Sb₂Se₂Te, two-dimensional crystal, double layer, interlayer rotation 180°, Se–Se eclipsed across the interface by PBE+D3(BJ) (remark: doubtful) → EA 4.16 eV